Computed values

compound  space group  theory  4d orbital population per Nb atom (occupied states)  occupied Nb 4d band centre relative to E_F [eV]  4d orbital population per Rh atom (occupied states)  occupied Rh 4d band centre relative to E_F [eV]
NbRh  Pmma  r²SCAN  4.1  -2.43  8.2  -2.99